Calculated properties

formula; symmetry; system; theory; remark; formation energy per atom [eV atom⁻¹]
cubic Cd2AgSc; Fm-3m; -; HSE06 hybrid DFT; doubtful: it includes the strain energy of another functional's geometry; -0.18
AgPd2Zn; Fm-3m; started as I4/mmm; PET-MAD-S 1.6 (machine-learned potential); -; -0.33